Computed values

[r2SCAN+rVV10 with HSE06 band edges] Sr5SeS4 (space group C2/m, No. 12), N-on-Se substitution (NSe): zero phonon line (hole capture at charge -1) = 1.68 eV, relaxation energy (hole capture at charge -1) = 0.76 eV, mean phonon energy (hole capture at charge -1) = 21 meV, lower bound on the Huang Rhys factor (hole capture at charge -1) = 36.5, classical barrier to nonradiative capture (hole capture at charge -1) = 0.28 eV, emission peak if radiative (hole capture at charge -1) = 0.92 eV
[r2SCAN+rVV10 with HSE06 band edges] tetradymite-type Bi2Te2Se, antisite Se on the Te sublattice (SeTe), growth conditions giving the lowest defect formation energy: formation energy with Fermi level in mid gap = 0.01 eV
[r2SCAN with HSE06 band edges] CaGa2As2 (space group R-3m, No. 166), Si-on-As substitution (SiAs), growth conditions giving the lowest defect formation energy: formation energy with Fermi level at valence band top (charge 0) = 0.07 eV, formation energy with Fermi level at valence band top (charge -1) = 0.07 eV
[HSE] AlSiSe3 (space group P-31m, No. 162), S-on-Se substitution (SSe): transition level above valence band (0/-2) = 2.22 eV, transition level below conduction band (0/-2) = 0.29 eV